bare CoSi2(111), ending in a Si-Co-Si trilayer, surface Si atom (bonded to 3 Co and 2 Si, and to Cl of the adsorbate; 0.1 Å below the adsorbate-free surface's top heavy atom; one of 2 alike) beside intact adsorbed SnCl4, coverage 0.91 per nm²
functional: RPBE ΔSCF on r²SCAN+rVV10 geometries
remark: its lab check passed, but had no case like this; partly dissociated, with a bond stretched by over 18%; at best metastable, as a reacted form is lower
Si 2p3/2 binding energy (referenced to the Fermi level, calibrated to one measured line): 99.42 eV
Si 2p3/2 binding energy shift relative to the substrate peak: -0.08 eV

dried amorphous SiO2, with strained, exposed Si and 1.4 free OH per nm², surface Si atom (bonded to 4 O, and to Co of the adsorbate; 1.5 Å below the adsorbate-free surface's top heavy atom) beside intact adsorbed CoCp(CO)2, coverage 0.69 per nm²
functional: r²SCAN ΔSCF on r²SCAN+rVV10 geometries
remark: its lab check passed, but had no case like this; one small patch, and a learned potential made the glass; the surface is metastable, as it has a lower form; at best metastable, as a reacted form is lower
Si 2p3/2 BE (vs. E_vac of the adsorbate-free surface, one-point calibration to experiment): 108.89 eV
Si 2p3/2 binding energy shift relative to the substrate peak: 0.08 eV
initial-state contribution to the Si 2p3/2 core-level shift relative to the substrate peak: 0.90 eV
final-state contribution to the Si 2p3/2 core-level shift relative to the substrate peak: -0.82 eV

bare, unpassivated (001) surface of the C54 polymorph of TiSi2, Si atom (bonded to 2 F, and to 2 Si of the surface) of intact adsorbed SiF2, adsorbate coverage of 0.64 per nm²
functional: PBEsol ΔSCF on r²SCAN+rVV10 geometries
remark: its lab check passed, but had no case like this; the thin slab distorts; the surface is metastable, as it has a lower form; a bond of the surface opens
Si 2p3/2 binding energy (referenced to the Fermi level, calibrated to one measured line): 100.76 eV
Si 2p3/2 binding energy shift relative to the substrate peak: 1.61 eV

clean 4H-SiC(11-20) surface, Si atom (in C2H6ClSi; bonded to 2 C and Cl, and to C of the surface) of reacted SiMe3Cl (split into C2H6ClSi (on C and Si) and CH3 (on Si)), adsorbate coverage of 0.93 per nm²
functional: HSE06 ΔSCF on r²SCAN+rVV10 geometries
remark: its lab check passed, but had no case like this; other products may be lower
Si 2p3/2 BE (vs. E_vac of the adsorbate-free surface, one-point calibration to experiment): 107.13 eV
Si 2p3/2 binding energy shift relative to the substrate peak: 1.57 eV

hydroxylated α-Al2O3(0001), with 15.3 bridging OH per nm², Si atom (in C2H7NSi; bonded to H and N, and to 2 O of the surface) of the adsorbed product of the step O-H* + O-SiH(NMe2)2* → (O)2SiH(NMe2)* + HNMe2 (earlier: SiH(NMe2)3 binds at O-H and loses NMe2 as HNMe2), coverage 0.73 per nm²
functional: HSE06 ΔSCF on r²SCAN+rVV10 geometries
remark: its lab check passed, but had no case like this; the product may have lower forms
Si 2p3/2 BE (vs. E_vac of the adsorbate-free surface, one-point calibration to experiment): 105.64 eV

structurally distorted (100)-oriented cubic TaN with a bare surface, Si atom (in SiH; bonded to H, and to N and 2 Ta of the surface) of reacted SiH3 (split into SiH (on N and Ta) and 2 × H (on Ta)), adsorbate coverage of 0.65 per nm²
functional: RPBE ΔSCF on r²SCAN+rVV10 geometries
remark: its lab check passed, but had no case like this; the thin slab distorts; the surface is metastable, as it has a lower form; the slab is probably too thin, so it may be 0.4 eV off; other products may be lower
Si 2p3/2 binding energy (referenced to the Fermi level, calibrated to one measured line): 99.67 eV

Si0.5Ge0.5(100), with OH on each dimer's Si and H on its Ge, on alternate sides of the row, surface Si atom (bonded to 2 Si and Ge, and to O of the adsorbate; 2.8 Å below the adsorbate-free surface's top heavy atom) beside adsorbed atomic O, coverage 0.82 per nm²
functional: r²SCAN ΔSCF on r²SCAN+rVV10 geometries
remark: one random arrangement of the alloy; a bond of the surface opens
Si 2p3/2 BE (vs. E_vac of the adsorbate-free surface, one-point calibration to experiment): 104.49 eV
Si 2p3/2 binding energy shift relative to the substrate peak: 0.85 eV
initial-state contribution to the Si 2p3/2 core-level shift relative to the substrate peak: 0.48 eV
final-state contribution to the Si 2p3/2 core-level shift relative to the substrate peak: 0.37 eV

bare Co(0001), Si atom (bonded to 2 H, and to 3 Co of the surface; one of 2 alike) of intact adsorbed Si2H6, coverage 1.19 per nm²
functional: r²SCAN ΔSCF on r²SCAN+rVV10 geometries
remark: its lab check passed, but had no case like this; partly dissociated, with a bond stretched by over 18%; at best metastable, as a reacted form is lower
Si 2p3/2 binding energy (referenced to the Fermi level, calibrated to one measured line): 99.81 eV

clean β-Si3N4(0001) surface, surface Si atom (bonded to 3 N, and to Mo of the adsorbate; 0.1 Å below the adsorbate-free surface's top heavy atom) beside intact adsorbed Mo(CO)6, adsorbate coverage of 0.67 per nm²
functional: r²SCAN ΔSCF on r²SCAN+rVV10 geometries
remark: its lab check passed, but had no case like this; the surface is metastable, as it has a lower form; at best metastable, as a reacted form is lower
Si 2p3/2 BE (vs. E_vac of the adsorbate-free surface, one-point calibration to experiment): 107.11 eV
Si 2p3/2 binding energy shift relative to the substrate peak: 0.31 eV
initial-state contribution to the Si 2p3/2 core-level shift relative to the substrate peak: 0.83 eV
final-state contribution to the Si 2p3/2 core-level shift relative to the substrate peak: -0.52 eV

hydroxylated m-HfO2(-111) slab with 2.3 singly coordinated and 2.3 bridge-bonded OH groups per nm² of surface, Si atom (in C2H6ClSi; bonded to 2 C and Cl, and to O of the surface) of reacted SiMe2Cl2 (split into C2H6ClSi (on Hf and O) and Cl (on Hf)), adsorbate coverage of 0.76 per nm²
functional: PBEsol ΔSCF on r²SCAN+rVV10 geometries
remark: its lab check passed, but had no case like this; other products may be lower
Si 2p3/2 BE (vs. E_vac of the adsorbate-free surface, one-point calibration to experiment): 106.54 eV

bare Ta(110), Si atom (in C4H12NSi; bonded to N and 2 C, and to 3 Ta of the surface) of reacted SiMe2(NMe2)2 (split into C4H12NSi (on Ta), C2H5N (on Ta) and H (on Ta)), coverage 0.81 per nm²
functional: r²SCAN ΔSCF on r²SCAN+rVV10 geometries
remark: its lab check passed, but had no case like this; other products may be lower
Si 2p3/2 binding energy (referenced to the Fermi level, calibrated to one measured line): 100.18 eV

Mo(110) (clean surface), Si atom (bonded to C and 3 Cl) of intact adsorbed SiMeCl3, adsorbate coverage of 0.89 per nm²
functional: r²SCAN ΔSCF on r²SCAN+rVV10 geometries
remark: its lab check passed, but had no case like this; at best metastable, as a reacted form is lower
Si 2p3/2 binding energy (referenced to the Fermi level, calibrated to one measured line): 103.04 eV